Within DFT-r2SCAN, Mo2AsP2 (Cm) is found to have a ρ of 6.787 g/cm^3, a ⟨d_NN⟩ of 2.417 angstrom, a unit cell dimension a of 12.86 angstrom, a b of 3.228 angstrom, a lattice parameter c of 9.441 angstrom and a cell angle beta (conventional cell) of 124.9 °.